| Crystal | Symmetry | Theory | Calculated VBM–CBM gap [eV] |
|---|---|---|---|
| In₄Ga₂P₃As₃ | P3m1, #156 | HSE06 | 0.77 |